L12 Ni3Mn (Pm-3m)
functional: r2SCAN+DMFT at 600 K with a fixed double counting, paramagnetic
max. long-lived local moment mz (DMFT, PM phase): 3.30 μB

VScO3 (Ibca), double counting: fixed, bands: r2scan, kelvin: 600
functional: r2SCAN+DMFT at 600 K with a fixed double counting, paramagnetic
max. long-lived local moment mz (DMFT, PM phase): 1.96 μB
maximum DMFT instantaneous local moment √⟨m_z²⟩: 2.16 μB